Calculated properties

crystal, symmetry, case, functional, result
Br3InK, #147, "selenium substituting for bromine, 6g site at (0.09, 0.39, 0.12)", r²SCAN+rVV10 with HSE06 band edges, emission FWHM at 300 K for electron capture in charge state 0 0.46 eV
CdCuPr, #189, "(11-21) surface plane, 2 Cu termination above 2 Pr", r2SCAN meta-GGA, workfunction 3.16 eV